| Crystal | Symmetry | Theory | Refractive-index anisotropy Δn at 589 nm (when below the direct energy gap) | Refractive index at 589 nm (for photon energies below the direct gap) |
|---|---|---|---|---|
| Sr2TiO3(TeO3) | R3 | r²SCAN with independent particles and HSE06's gap, at 589 nm | 0.170 | 2.18 |
| Li2B2S5 | Cmcm | r²SCAN with independent particles and HSE06's gap, at 589 nm | 0.478 | 2.13 |
| orthorhombic cadmium diphosphide | - | r²SCAN+rVV10 with independent particles and HSE06's gap, at 589 nm | 0.111 | 3.26 |
| W4P4Se5S6 | P3 | r²SCAN+rVV10 with independent particles and HSE06's gap, at 589 nm | 0.696 | 3.33 |